DFT results

loss of one O atom from adsorbed MoO2I2 to the Mo(321) surface, leaving MoOI2* and O* / rev-vdW-DF2 (remark: it probably has a faster way to split; further bonds break past the saddle) / Mo-O distance in the transition state (breaking bond) 2.37 Å / magnitude of the transition state's imaginary frequency (rigid slab) 71 cm-1 / net Bader charge on the adsorbate in the transition state -2.27 e / zero-point correction to the forward barrier -0.01 eV